Simulation summary

According to r2SCAN+U, LaVO3 (space group Imma) has a gap slope with pressure of -8.6 meV/GPa, a calculated gap slope with log volume of 1.55 eV, a calculated least direct gap slope with log volume of 0.69 eV, a log moment slope with log volume of 0.28 and a hydrostatic bulk modulus of 180 GPa.